Computed values

Q: What does r2SCAN+rVV10 give for TaCo2Te2 in Pbam?
A: The interlayer sliding barrier is 0.91 meV/Å² and the barrier height for layer gliding (at the higher-barrier gap where there are two) is 0.91 meV/Å².

Task: estimate the r2SCAN+rVV10 result for CuTeSeCl in P21/c.
Answer: theoretical density 5.07 g cm⁻³, energy relative to the most stable decomposition products -23 meV per atom and atomization energy per atom 3.04 eV atom⁻¹

Q: What does r2SCAN+rVV10 give for SnGeS3 in P21/c?
A: The theoretical density is 3.90 g cm⁻³, the energy relative to the most stable decomposition products is -5 meV per atom and the atomization energy per atom is 3.80 eV atom⁻¹.
Measurements on SnGeS3 (P21/c) find a density of 3.879 g/cm³ (monoclinic, calculated from X-ray cell).

Q: What does r2SCAN+rVV10 give for RuRb2ONBr5 in Pnma?
A: The E_form is -1.1 eV atom⁻¹.

Task: estimate the DFT (PBEsol) result for a (011)-oriented surface of Ni3W in Pmmn (treated as non-magnetic).
Answer: surface energy per unit area 3.0 J m⁻²

Task: estimate the r2SCAN+rVV10 result for AlCu2Se3 in Imm2.
Answer: bulk modulus B 75 GPa

Q: What does r2SCAN meta-GGA give for a neutral vacant Na site (VNa) in AuNaGe in Imm2?
A: The net magnetic moment of the vacancy supercell relative to the pristine supercell is 0.00 μ_B.

Q: What does HSE06 hybrid DFT give for CdMgSeS in Pca21?
A: The E_form is -1.1 eV atom⁻¹.

Q: What does OFR2 give for Ta2N3 in P21/m?
A: The E_form is -1.2 eV atom⁻¹.

Task: estimate the r2SCAN meta-GGA result for AlW3V4 in Pmmm (remark: the magnetic order is undecided).
Answer: largest local moment 0.37 μ_B, magnetisation μ_0M 0.00 T, absolute DOS spin polarization at E_F 0.00 % and energy change from FM to the most stable non-FM ordering -1 meV per magnetic atom

Task: estimate the r2SCAN meta-GGA result for Co5Ta4 in I4/mmm.
Answer: magnetic moment per atom 0.5 μB per atom

Task: estimate the HSE06 hybrid DFT result for Ti2ZrPb3O9 in Pmm2.
Answer: calculated smallest valence-to-conduction band separation at the same k-point 3.62 eV and calculated band gap with SOC 3.24 eV